Task: estimate the DFT-HSE06 result for an O vacancy with added H near the interface of SiO2 on Si0.75Ge0.25(001) strained to Si (0.4 Å into the amorphous SiO2 from interface 1) (remark: one site in one model; one charge is only metastable; its rebonding leaves an atom further out short of a bond; its depth differs with its charge; this method missed its lab check).
Answer: ε(0/-1) − E_VBM, Si0.75Ge0.25 0.94 eV

Q: What does DFT-r2SCAN give for Ti on Si's site near the interface of pseudomorphic Si0.75Ge0.25 on Si(001) (Δz = 2.0 Å into Si from interface 1, site with coordination 4 (all Si)) (remark: one site in one model)?
A: The ε(0/-1) − E_VBM, Si0.75Ge0.25 is 0.50 eV.

Task: estimate the HISS result for a Si vacancy near the interface of HfO2/SiO2 on Si0.75Ge0.25(001) strained to Si (3.1 Å into the Si0.75Ge0.25 from interface 1, the upper (001) face of Si0.75Ge0.25 against SiO2) (remark: one site in one model; a metastable level in HSE06; the defect moves or rebonds away from this site; a nearby site is lower; a lower state of another sort isn't counted; the same calculation in HSE06 missed its lab check).
Answer: ε(-1/-2) − E_VBM, Si0.75Ge0.25 0.78 eV